Simulation summary

## MgIn₂Sn in Cmmm, orthorhombic
DFT-PBEsol results
remark: doubtful: the cell and its end members may not have kept one structure
mixing energy relative to In₃Sn and Mg₃Sn in the Cmmm structure: -26.34 meV per atom